First-principles data

formula, space group, system, functional, remark, result
Zr4SnC2Sb, P-6m2, "neutral hydrogen interstitial, periodic cell with 32 atoms", HSE, -, density of states within about 0.4 eV of the Fermi energy 0.350 states/eV per atom
Ag2CdSiS2Se2, C2, "tellurium on the selenium site, sublattice concentration 1/8", r²SCAN, -, substitution energy 0.57 eV
VMo6 intermetallic, R-3m, "(0001) surface, 18.8 Å thick layer", r²SCAN, -, WF 4.00 eV
Co3Ga2Al2 intermetallic, R-3m, "(10-11) surface, 10.2 Å thick layer", GGA-PBEsol, -, average nearest-neighbor distance 2.370 Å; geometric slab thickness excluding atomic radii 9.194 Å; minimum atomic pair distance r_min 2.309 Å
Nb3S4 (niobium sulfide), P6_3/m, "gadolinium on the niobium site, sublattice concentration 1/12", GGA-PBEsol, -, density of states within about 0.4 eV of the Fermi energy 0.388 states/eV per atom; electron spin polarization in an energy window around EF -0.57 %; net magnetic moment of the simulation cell (spin only) 6.903 μ_B; highest spin magnetic moment among all atomic sites 6.809 μ_B
MnAl intermetallic, Pm-3m, "bismuth on the manganese site, sublattice concentration 1/16", GGA-PBEsol, -, substitution energy 3.74 eV
TaNbW2Mo4 intermetallic, P2/m, -, HSE, -, density of states within about 0.4 eV of the Fermi energy 0.368 states/eV per atom
Co9Ag7 intermetallic, P3m1, "nickel on the cobalt site (site 8 of 9), 3.7% Ni substitution", GGA-PBEsol, -, density of states within about 0.4 eV of the Fermi energy 0.839 states/eV per atom; electron spin polarization in an energy window around EF -59.30 %; net magnetic moment of the simulation cell (spin only) 43.56 μ_B; highest spin magnetic moment among all atomic sites 1.759 μ_B
Mn3Al9Si (manganese aluminum silicide), P6_3/mmc, -, SOGGA, "doubtful: the moment doesn't fit the electron count, so bands are partly filled on this k-mesh", computed highest occupied to lowest unoccupied eigenvalue gap 0.000 eV
LaZn2GaGe (lanthanum zinc gallium germanide), P4/nmm, "neutral germanium-on-gallium antisite defect, periodic cell with 40 atoms", GGA-PBEsol, -, density of states within about 0.4 eV of the Fermi energy 0.282 states/eV per atom
Zr3Co2PtAl3 intermetallic, P-62m, "(10-10) surface, 6.0 Å thick layer", rVV10, -, density of states within about 0.2 eV of the Fermi energy 1.109 states/eV per atom
Mn4IrCoSi2 (manganese iridium cobalt silicide), P-4m2, "platinum on the iridium site, sublattice concentration 1/4", GGA-PBEsol, -, unit-cell parameter a 4.007 Å; cell parameter along the c axis 5.666 Å; average of the 8 shortest interatomic distances from the doping site 2.516 Å; volume change per atom 0.403 %